Calculated properties

DFT-r2SCAN gives monoclinic Fe₉Al₁₃Ge₂ (C2/m) a largest atomic moment of 1.13 μB, a magnetisation of 0.00 T and a size of the spin polarisation at Fermi level of 0.00 %.

DFT-r2SCAN gives monoclinic Na₂OsF₇ (C2/m) a largest atomic moment of 1.40 μB, a magnetisation of 0.00 T and a lead of parallel spins over the best other order of -1 meV per magnetic atom.